## a-In-Zn-O (cation ratio In:Zn = 1:5), O atom (bonded to 1 In and 3 Zn; 2.99 Å from the defect) at an O vacancy (charge 0; the missing O was bonded to 1 In and 3 Zn; nearest metals Zn at 1.3 Å, Zn at 1.5 Å, Zn at 2.1 Å, In at 2.6 Å and In at 3.4 Å)
LAK on r2SCAN geometries results
remark: such values missed their lab check; a learned potential made the glass; includes a lasting rearrangement of the glass
¹⁷O C_Q: 2.04 MHz

## AlN(10-10), with one OH on each top Al and one H on each top N, band of the rock of CH3 bonded to N (mixed with the antisymmetric N-C stretch of CH3 bonded to N; the 3rd highest in wavenumber of 3 such; 6 modes per cell) at the reacting site after the step O-H* + Hf(NMe2)4 → O-Hf(NMe2)3* + HNMe2, 0.9 nm² cell
rev-vdW-DF2 results
remark: not checked against measurements; the product may have lower forms
surface-normal component of the infrared intensity per cell: 8.8 km/mol

## reaction Ru(C2H5)Cp(CO)2* → Ru(C2H5)(CO)2* + (Cp)* on Ru(0001) precovered with 7.5 CO per nm², 1.59 nm² cell
harmonic transition-state theory on RPBE//rev-vdW-DF2 results
remark: DFT didn't follow the whole path; may be too fast, as any rise to the separated fragments isn't counted
log10 of the reactive uptake coefficient at 300 °C, excluding site blocking by the layer: -40.8

## ligand loss from adsorbed Al(CH3CH(CH2)CH3)2(CH2CHCH2) to adsorbed Al(CH3CH(CH2)CH3)(CH2CHCH2) plus adsorbed CH3CH(CH2)CH3 on Al-terminated NiAl(100)
optB88-vdW//rev-vdW-DF2 results
remark: the same calculation in rev-vdW-DF2 missed its lab check
activation barrier relative to the adsorbed reactant: 0.44 eV
E_a,app (from the gas-phase reactant): -2.75 eV

## reaction Pt(CH3)2(CO)2* → Pt(CH3)(CO)2* + CH3* on Si-terminated PtSi(011) (axes b < a < c) precovered with 17.7 Pt per nm², 1.58 nm² cell
RPBE//rev-vdW-DF2 results
remark: an adsorbed state may be short-lived; it may split as it lands
activation barrier relative to the adsorbed reactant: 0.54 eV

## hexagonal Pd2Si [P-62m], Pt at the Si position (Pt_Si), the lowest of the inequivalent sites
DFT-r2SCAN results
q_Bader(Pt): -0.65 e
Pt magnetic moment: 0 μB
relaxation volume: 12.2 Å^3
d_min(Pt-Si): 2.50 Å
d_min(Pt-Pd): 2.60 Å

## gaseous Ti(NCO)(NMe2)3⁻, doublet, anion of: tris(dimethylamido)(isocyanato)titanium
ωB97X-D3(BJ) results
Hirshfeld charge of the titanium atom: 0.47 e
Hirshfeld partial charge on the isocyanato ligand: -0.51 e
minimum q_Hirshfeld among the NMe₂ ligands: -0.32 e
most positive Hirshfeld fragment charge of a dimethylamido (NMe2) ligand: -0.31 e
integrated spin density on the Ti atom (Hirshfeld partitioning): 0.88
Hirshfeld spin density on the isocyanato (NCO) ligand: 0.04

## gaseous germylene (GeH2), Ge atom (bonded to 2 H), isolated molecule
all-electron r2SCAN ΔSCF on r2SCAN+rVV10 geometries results
Ge 3d5/2 binding energy shift relative to Ge bonded to 4 H in gas-phase GeH4: 0.64 eV